Compound & Symmetry & Functional & Remark & Result \\
\hline
zirconium tantalum arsenide (ZrTaAs) & Pnma, no. 62 & r2SCAN & - & C$_{44}$ 113 GPa; C$_{55}$ 80.2 GPa; C$_{66}$ 137 GPa \\
Au$_2$O(SeO$_3$)$_2$ & Pba2, no. 32 & r2SCAN+rVV10 & - & C$_{44}$ 7.3 GPa; C$_{55}$ 6.3 GPa; C$_{66}$ 47.3 GPa \\
Cs3PaPu2S6 & C2/m & r2SCAN+rVV10 & - & C$_{44}$ 24.9 GPa; C$_{55}$ 25.4 GPa; C$_{66}$ 25.8 GPa; C$_{15}$ -13.2 GPa; C$_{25}$ 12.8 GPa; C$_{35}$ 0.1 GPa \\
potassium titanium oxide (K$_2$Ti$_2$O$_5$) & C2/m, no. 12 & r2SCAN & - & C$_{46}$ 4.7 GPa \\
platinum fluoride (PtF$_5$) & C2/c, no. 15 & r2SCAN+rVV10 & - & C$_{44}$ 10.9 GPa; C$_{55}$ 26.5 GPa; C$_{66}$ 12.4 GPa; C$_{15}$ -5.6 GPa; C$_{25}$ -1.4 GPa; C$_{35}$ -28.4 GPa \\
yttrium zirconium sulfide (YZrS) & P4/nmm, no. 129 & r2SCAN & - & C$_{11}$ 132 GPa; C$_{12}$ 91.7 GPa; C$_{13}$ 40.3 GPa; C$_{33}$ 186 GPa; C$_{44}$ 51.3 GPa; C$_{66}$ 80.3 GPa \\
Y$_8$GeAs$_3$Se$_4$ & R-3m, no. 166 & r2SCAN & - & C$_{11}$ 148 GPa; C$_{12}$ 39.7 GPa; C$_{13}$ 52.5 GPa; C$_{33}$ 127 GPa; C$_{44}$ 66.2 GPa; C$_{14}$ -19.2 GPa \\
thallium lanthanum bismuth sulfide (Tl$_3$La$_2$BiS$_6$) & C2/m, no. 12 & r2SCAN+rVV10 & - & C$_{11}$ 84.0 GPa; C$_{12}$ 28.9 GPa; C$_{13}$ 33.6 GPa; C$_{22}$ 84.2 GPa; C$_{23}$ 33.6 GPa; C$_{33}$ 64.9 GPa \\
Ni2RuInB & P4/mmm & r2SCAN & - & C$_{11}$ 361 GPa; C$_{12}$ 120 GPa; C$_{13}$ 104 GPa; C$_{33}$ 435 GPa; C$_{44}$ 76.1 GPa; C$_{66}$ 66.5 GPa \\
strontium chromium ruthenium phosphide (SrCrRuP$_2$) & I-4m2, no. 119 & r2SCAN & - & C$_{11}$ 180 GPa; C$_{12}$ 51.0 GPa; C$_{13}$ 54.0 GPa; C$_{33}$ 90.9 GPa; C$_{44}$ 35.8 GPa; C$_{66}$ 76.3 GPa \\
barium gallium niobium oxide (BaGaNbO$_5$) & C2/c, no. 15 & r2SCAN & elastically unstable & C$_{11}$ 185 GPa; C$_{12}$ 72.7 GPa; C$_{13}$ 85.0 GPa; C$_{22}$ 248 GPa; C$_{23}$ 90.4 GPa; C$_{33}$ 231 GPa \\
La$_4$PtAu$_3$ intermetallic & Pmm2, no. 25 & r2SCAN & - & C$_{44}$ 24.7 GPa; C$_{55}$ 7.4 GPa; C$_{66}$ 22.9 GPa \\
MgCuIn2 & Cmcm & r2SCAN & - & C$_{44}$ 32.5 GPa; C$_{55}$ 44.8 GPa; C$_{66}$ 13.9 GPa \\
strontium yttrium silver fluoride (SrYAgF$_6$) & P-31c, no. 163 & r2SCAN & - & C$_{11}$ 77.7 GPa; C$_{12}$ 56.1 GPa; C$_{13}$ 47.5 GPa; C$_{33}$ 48.9 GPa; C$_{44}$ 27.9 GPa; C$_{15}$ 2.6 GPa \\
nickel boride (Ni$_4$B$_3$) & Pnma, no. 62 & r2SCAN & - & C$_{44}$ 143 GPa; C$_{55}$ 108 GPa; C$_{66}$ 153 GPa \\
Y$_4$Rh$_3$Ga intermetallic & Pmm2, no. 25 & r2SCAN & - & C$_{11}$ 99.8 GPa; C$_{12}$ 77.0 GPa; C$_{13}$ 69.1 GPa; C$_{22}$ 116 GPa; C$_{23}$ 91.2 GPa; C$_{33}$ 123 GPa \\
terbium iron phosphide (Tb$_2$Fe$_{12}$P$_7$) & Pm, no. 6 & r2SCAN & - & C$_{46}$ -3.0 GPa \\
Hf2Ga3 & Fdd2 & r2SCAN & - & C$_{11}$ 249 GPa; C$_{12}$ 71.0 GPa; C$_{13}$ 65.2 GPa; C$_{22}$ 232 GPa; C$_{23}$ 94.4 GPa; C$_{33}$ 218 GPa \\
Ba$_2$NiTeO$_6$ & Fm-3m, no. 225 & r2SCAN+U & - & C$_{11}$ 211 GPa; C$_{12}$ 96.4 GPa; C$_{44}$ 94.7 GPa \\
rubidium bismuth sulfide (RbBi$_3$S$_5$) & Pnma, no. 62 & r2SCAN+rVV10 & - & C$_{11}$ 50.9 GPa; C$_{12}$ 23.6 GPa; C$_{13}$ 27.3 GPa; C$_{22}$ 78.7 GPa; C$_{23}$ 23.8 GPa; C$_{33}$ 48.8 GPa \\
CaLaFeSnO$_6$ & Pc, no. 7 & r2SCAN+U & - & C$_{11}$ 281 GPa; C$_{12}$ 123 GPa; C$_{13}$ 123 GPa; C$_{22}$ 267 GPa; C$_{23}$ 115 GPa; C$_{33}$ 271 GPa \\
Ba8Pd3Pt2 & C2/m & r2SCAN & - & C$_{46}$ 0.9 GPa \\
copper indium selenide (CuIn$_3$Se$_5$) & P1, no. 1 & r2SCAN+rVV10 & - & C$_{45}$ 0.3 GPa; C$_{46}$ -0.9 GPa; C$_{56}$ 0.0 GPa \\
La$_2$ZrPd$_9$ intermetallic & P4/mmm, no. 123 & r2SCAN & - & C$_{11}$ 205 GPa; C$_{12}$ 101 GPa; C$_{13}$ 100 GPa; C$_{33}$ 201 GPa; C$_{44}$ 59.3 GPa; C$_{66}$ 64.8 GPa \\